| Crystal | Symmetry | System | Functional | Remark | Result |
|---|---|---|---|---|---|
| CaB<sub>2</sub>Se<sub>4</sub> | #66 | in the unit cell of CaB<sub>2</sub>S<sub>4</sub> | MACE-MPA-0 (machine-learned potential) | - | shear modulus (Hill average) 42.66 GPa; Young's modulus (Hill average) 109.5 GPa; Poisson's ratio (Hill average) 0.283; longitudinal speed of sound in a polycrystal 5.340 km/s; transverse speed of sound in a polycrystal 2.939 km/s; elastic Debye temperature 371.2 K |
| CaGeAs<sub>2</sub>O<sub>8</sub> | #12 | - | DFT-r2SCAN | - | shear modulus (Hill average) 54.26 GPa; Young's modulus (Hill average) 132.2 GPa; Poisson's ratio (Hill average) 0.218; longitudinal speed of sound in a polycrystal 5.890 km/s; transverse speed of sound in a polycrystal 3.537 km/s |
| KTlZn<sub>2</sub>As<sub>2</sub> | #164 | - | SevenNet-l3i5 (machine-learned potential) | - | shear modulus (Hill average) 14.73 GPa; Young's modulus (Hill average) 37.41 GPa; elastic constant C11 81.45 GPa; elastic constant C12 33.82 GPa; elastic constant C13 10.03 GPa; elastic constant C33 24.99 GPa |
| SrYAuS<sub>3</sub> | #12 | - | MACE-MPA-0+D3(BJ) (machine-learned potential) | - | shear modulus (Hill average) 31.37 GPa; Young's modulus (Hill average) 80.89 GPa; energy relative to the P21/m structure 13.46 meV/atom; Poisson's ratio (Hill average) 0.289; longitudinal speed of sound in a polycrystal 4.263 km/s; transverse speed of sound in a polycrystal 2.321 km/s |
| Al2Te3 | Imm2 | on the lattice of Ga2Te3 | DFT-r2SCAN | - | shear modulus (Hill average) 17.67 GPa; Young's modulus (Hill average) 43.82 GPa; Poisson's ratio (Hill average) 0.240; longitudinal speed of sound in a polycrystal 3.388 km/s; transverse speed of sound in a polycrystal 1.982 km/s |
| BaGe<sub>2</sub> (barium digermanide) | #191 | - | MACE-MPA-0 (machine-learned potential) | - | shear modulus (Hill average) 13.57 GPa; Young's modulus (Hill average) 36.87 GPa; elastic constant C11 63.31 GPa; elastic constant C12 52.99 GPa; elastic constant C13 23.58 GPa; elastic constant C33 67.09 GPa |
| Zr<sub>2</sub>Fe<sub>2</sub>Ir<sub>4</sub>CoNi<sub>3</sub>Ga<sub>4</sub> | #42 | - | PET-OMat-S (machine-learned potential) | - | shear modulus (Hill average) 60.16 GPa; Young's modulus (Hill average) 162.4 GPa; Poisson's ratio (Hill average) 0.349; longitudinal speed of sound in a polycrystal 4.733 km/s; transverse speed of sound in a polycrystal 2.277 km/s; elastic Debye temperature 315.4 K |
| Ba<sub>2</sub>GaNbO<sub>6</sub> | #225 | - | DFT-PBEsol | - | shear modulus (Hill average) 90.37 GPa; Young's modulus (Hill average) 229.6 GPa; Poisson's ratio (Hill average) 0.271; longitudinal speed of sound in a polycrystal 6.476 km/s; transverse speed of sound in a polycrystal 3.632 km/s |
| Ba2AuN | R3m | - | MACE-MPA-0 (machine-learned potential) | - | shear modulus (Hill average) 14.24 GPa; Young's modulus (Hill average) 37.78 GPa; energy relative to the R-3m structure 1.23 meV/atom; Poisson's ratio (Hill average) 0.327; longitudinal speed of sound in a polycrystal 2.828 km/s; transverse speed of sound in a polycrystal 1.434 km/s |
| SrZn4Ge3 | P4/mmm | - | MACE-MPA-0 (machine-learned potential) | - | shear modulus (Hill average) 20.22 GPa; Young's modulus (Hill average) 54.01 GPa; elastic constant C11 83.37 GPa; elastic constant C12 28.69 GPa; elastic constant C13 48.33 GPa; elastic constant C33 78.98 GPa |
| Sr<sub>3</sub>SnSe | #221 | - | PET-MAD-S 1.6 (machine-learned potential) | - | shear modulus (Hill average) 20.60 GPa; Young's modulus (Hill average) 52.11 GPa; elastic constant C11 92.38 GPa; elastic constant C12 9.17 GPa; elastic constant C44 12.33 GPa; Poisson's ratio (Hill average) 0.265 |
| V3Mo13 | Amm2 | - | PET-MAD-S 1.6 (machine-learned potential) | - | shear modulus (Hill average) 95.90 GPa; Young's modulus (Hill average) 244.5 GPa; Poisson's ratio (Hill average) 0.275; longitudinal speed of sound in a polycrystal 5.686 km/s; transverse speed of sound in a polycrystal 3.170 km/s; elastic Debye temperature 423.9 K |
| Sc<sub>4</sub>CoGa<sub>3</sub> | #25 | - | PET-OMat-S (machine-learned potential) | - | shear modulus (Hill average) 36.83 GPa; Young's modulus (Hill average) 95.54 GPa; Poisson's ratio (Hill average) 0.297; longitudinal speed of sound in a polycrystal 5.081 km/s; transverse speed of sound in a polycrystal 2.731 km/s; elastic Debye temperature 341.3 K |
| Ti4HfSiN2 | P-6m2 | - | SevenNet-0 (machine-learned potential) | - | shear modulus (Hill average) 44.76 GPa; Young's modulus (Hill average) 121.3 GPa; elastic constant C11 216.0 GPa; elastic constant C12 113.1 GPa; elastic constant C13 105.8 GPa; elastic constant C33 180.0 GPa |
| Sr<sub>2</sub>Ca<sub>3</sub>Ni<sub>2</sub> | #12 | - | PET-OMat-S (machine-learned potential) | - | shear modulus (Hill average) 12.73 GPa; Young's modulus (Hill average) 32.55 GPa; Poisson's ratio (Hill average) 0.278; longitudinal speed of sound in a polycrystal 3.636 km/s; transverse speed of sound in a polycrystal 2.017 km/s; elastic Debye temperature 212.3 K |
| Y<sub>2</sub>TiAg<sub>6</sub> | #191 | - | MACE-MPA-0 (machine-learned potential) | - | shear modulus (Hill average) 28.31 GPa; Young's modulus (Hill average) 75.25 GPa; elastic constant C11 134.5 GPa; elastic constant C12 76.74 GPa; elastic constant C13 42.52 GPa; elastic constant C33 93.12 GPa |
| Ca<sub>2</sub>Se<sub>3</sub> | #2 | - | DFT-r2SCAN | - | shear modulus (Hill average) 19.95 GPa; Young's modulus (Hill average) 52.47 GPa; Poisson's ratio (Hill average) 0.315; longitudinal speed of sound in a polycrystal 4.311 km/s; transverse speed of sound in a polycrystal 2.242 km/s |
| Be<sub>8</sub>HfNb<sub>3</sub> | #69 | - | PET-MAD-S 1.6 (machine-learned potential) | - | shear modulus (Hill average) 100.7 GPa; Young's modulus (Hill average) 243.5 GPa; Poisson's ratio (Hill average) 0.209; longitudinal speed of sound in a polycrystal 6.659 km/s; transverse speed of sound in a polycrystal 4.037 km/s; elastic Debye temperature 582.5 K |
| HfZr<sub>6</sub>In | #38 | - | PET-OMat-S (machine-learned potential) | - | shear modulus (Hill average) 34.70 GPa; Young's modulus (Hill average) 91.62 GPa; highest zone-centre vibration of the computed cell 170.2 cm⁻¹; energy relative to the P4/mmm order 5.721 meV/atom; Poisson's ratio (Hill average) 0.320; longitudinal speed of sound in a polycrystal 4.149 km/s |
| MnCoZrSi2 | I-4m2 | - | DFT-PBEsol | - | shear modulus (Hill average) 67.69 GPa; Young's modulus (Hill average) 181.1 GPa; elastic constant C11 257.2 GPa; elastic constant C12 153.1 GPa; elastic constant C13 162.0 GPa; elastic constant C33 213.5 GPa |
| MgZn<sub>3</sub>Se<sub>2</sub>Te<sub>2</sub> | #25 | - | PET-OMat-S+D3(BJ) (machine-learned potential) | - | shear modulus (Hill average) 20.64 GPa; Young's modulus (Hill average) 54.57 GPa; Poisson's ratio (Hill average) 0.322; longitudinal speed of sound in a polycrystal 3.966 km/s; transverse speed of sound in a polycrystal 2.031 km/s; elastic Debye temperature 227.8 K |
| Lu<sub>3</sub>NbO<sub>7</sub> | #62 | - | MACE-MPA-0+D3(BJ) (machine-learned potential) | - | shear modulus (Hill average) 75.11 GPa; Young's modulus (Hill average) 192.7 GPa; Poisson's ratio (Hill average) 0.283; longitudinal speed of sound in a polycrystal 5.340 km/s; transverse speed of sound in a polycrystal 2.940 km/s; elastic Debye temperature 418.4 K |
| Mn<sub>3</sub>HgS<sub>4</sub> | #25 | - | PET-OMat-S (machine-learned potential) | not the ground state | shear modulus (Hill average) 16.82 GPa; Young's modulus (Hill average) 45.87 GPa; Poisson's ratio (Hill average) 0.363; longitudinal speed of sound in a polycrystal 4.231 km/s; transverse speed of sound in a polycrystal 1.960 km/s; elastic Debye temperature 229.8 K |
| Ti<sub>2</sub>GaAl<sub>3</sub> | #166 | - | DFT-PBEsol | - | shear modulus (Hill average) 96.34 GPa; Young's modulus (Hill average) 227.5 GPa; elastic constant C11 246.8 GPa; elastic constant C12 52.22 GPa; elastic constant C13 55.36 GPa; elastic constant C33 248.2 GPa |
| Sc<sub>6</sub>ZrTi | #25 | - | MACE-MPA-0 (machine-learned potential) | - | shear modulus (Hill average) 42.09 GPa; Young's modulus (Hill average) 101.3 GPa; Poisson's ratio (Hill average) 0.203; longitudinal speed of sound in a polycrystal 5.490 km/s; transverse speed of sound in a polycrystal 3.350 km/s; elastic Debye temperature 389.4 K |
| TaNb<sub>2</sub>Co<sub>2</sub>Al<sub>7</sub> | #8 | - | SevenNet-0 (machine-learned potential) | - | shear modulus (Hill average) 34.62 GPa; Young's modulus (Hill average) 96.75 GPa; Poisson's ratio (Hill average) 0.397; longitudinal speed of sound in a polycrystal 5.755 km/s; transverse speed of sound in a polycrystal 2.375 km/s; elastic Debye temperature 323.1 K |
| InAuS | #166 | - | PET-OMat-S (machine-learned potential) | - | shear modulus (Hill average) 5.48 GPa; Young's modulus (Hill average) 15.44 GPa; elastic constant C11 27.51 GPa; elastic constant C12 21.89 GPa; elastic constant C13 23.41 GPa; elastic constant C33 92.56 GPa |
| CdZn<sub>4</sub>Te<sub>5</sub> | #166 | - | PET-OMAD-S (machine-learned potential) | - | shear modulus (Hill average) 19.17 GPa; Young's modulus (Hill average) 51.66 GPa; elastic constant C11 78.13 GPa; elastic constant C12 44.61 GPa; elastic constant C13 45.39 GPa; elastic constant C33 80.64 GPa |
| MnSiAl<sub>2</sub> | #139 | - | DFT (LDA) | doubtful | shear modulus (Hill average) 58.88 GPa; Young's modulus (Hill average) 150.9 GPa; elastic constant C11 184.1 GPa; elastic constant C12 120.6 GPa; elastic constant C13 45.06 GPa; elastic constant C33 245.4 GPa |
| CdHgZn<sub>2</sub>S<sub>4</sub> | #121 | - | MACE-MPA-0 (machine-learned potential) | - | shear modulus (Hill average) 22.82 GPa; Young's modulus (Hill average) 60.60 GPa; elastic constant C11 74.36 GPa; elastic constant C12 48.91 GPa; elastic constant C13 50.44 GPa; elastic constant C33 80.97 GPa |
| Pd<sub>2</sub>CuGa | #123 | - | PET-OMat-S (machine-learned potential) | - | shear modulus (Hill average) 55.72 GPa; Young's modulus (Hill average) 148.5 GPa; elastic constant C11 212.3 GPa; elastic constant C12 109.9 GPa; elastic constant C13 127.3 GPa; elastic constant C33 180.3 GPa |
| MgPd<sub>3</sub>Cu<sub>2</sub> | #164 | - | PET-OMAD-S (machine-learned potential) | - | shear modulus (Hill average) 45.71 GPa; Young's modulus (Hill average) 124.0 GPa; elastic constant C11 245.4 GPa; elastic constant C12 108.8 GPa; elastic constant C13 81.13 GPa; elastic constant C33 264.8 GPa |